First-principles data

orthorhombic SrTaNb₂O₆ [Amm2, orthorhombic] was studied in DFT (LDA), where its volume equals 12.3 Å^3/atom.
Within DFT-PBEsol, Co4N [Pm-3m] (+2.4% uniaxial strain along [111]) is found to have a calculated band gap Eg of 0.00 eV.